First-principles data

1. C2H6O6 (#14), at 1.5 GPa: DD-RSH-CAM calculated E_gap 8.50 eV
2. Ti2Ni4ZnAl (#164), -3.6% uniaxial strain along [1-100]: HSE06 calculated E_gap 0.00 eV
3. Zr3Hf2S7Se3 (#156), on the lattice of Zr3Pt2S7Se3: HSE06+D3(BJ) calculated E_gap 0.73 eV
4. TiMoHfO9 (P4mm), on the lattice of TiMoIrO9: r2SCAN calculated E_gap 0.00 eV
5. C14H10N4O4 (#2), -1.6% uniaxial strain along [100]: r²SCAN+D3(BJ) calculated E_gap 2.81 eV
6. Pt3CuSi6 (#166): PBEsol calculated E_gap 0.00 eV
7. Ga2Al4P5As (#156), -3% biaxial strain in the (0001) plane: DD-RSH-CAM calculated E_gap 1.68 eV
8. double perovskite Ba2ZnMoO6: sX-LDA calculated E_gap 3.49 eV
9. AgNaIn2Te4 (I-4), on the lattice of AgCuIn2Te4: r2SCAN calculated E_gap 1.41 eV
10. LaY2O4 (#63), +1.5% biaxial strain in the (001) plane, other dimensions held: HISS calculated E_gap 0.00 eV
11. LuTa3O9 (#62): HSE12 calculated E_gap 4.67 eV
12. Al2GeSe (#122), -2.4% biaxial strain in the (001) plane, other dimensions held: HSE06 calculated E_gap 1.67 eV